When AgLu₂AsSe₂ [I4̄m2] (using the AgIn₂AsSe₂ cell parameters) is calculated with LC-ωPBE, the computed E_gap is 6.41 eV.
When Hf2TiN [Cmmm] is calculated with r²SCAN+SOC, the computed E_gap is 0.00 eV.
When SrSnO₃ (strontium stannate) [R3̄c] is calculated with DFT-r2SCAN, the computed E_gap is 2.56 eV. Measurements on SrSnO3 (Pnma) find a band gap of 4.16 eV.
When vacancy-ordered double perovskite Cs2GeCl6 [Fm-3m] is calculated with DFT-HSE06, the computed E_gap is 3.79 eV.
We ran DFT-PBEsol on ordered Mg₀.₅Zn₀.₅SiSb₁.₅P₀.₅ [P1] and found that its computed E_gap is 0.58 eV.
When beta-molybdenum digermanide (uniaxially strained by +0.8% along [001]) is calculated with DFT-HSE06, the computed E_gap is 0.00 eV. As measured, unstrained MoGe2 (phase not stated) has a band gap of 0 eV (metallic, no gap).
When Al₂Se₅ [C2/m] (uniaxial [010] strain of -3%, laterally clamped) is calculated with optB88-vdW, the computed E_gap is 1.35 eV.
We ran DFT-HSE06 on ordered Mo₀.₂₅W₀.₇₅O₃ [Pm] ((001)-plane biaxial strain: +0.8%) (remark: doubtful: two programs disagree under PBEsol) and found that its computed E_gap is 2.39 eV.
We ran DFT-HSE06 on ZnAu2F8 [C2/m] and found that its computed E_gap is 3.53 eV.
We ran DFT-HSE06 on PdPt₅Fe₂ [I4/mmm] (remark: not the ground state) and found that its computed E_gap is 0.00 eV.
We ran DFT-HSE06 on Cd2Sn3O8 [C2/m] (at 4.5 GPa) and found that its computed E_gap is 3.12 eV.
We ran HSE12+SOC on HfAuCu [P4/nmm] and found that its computed E_gap is 0.00 eV.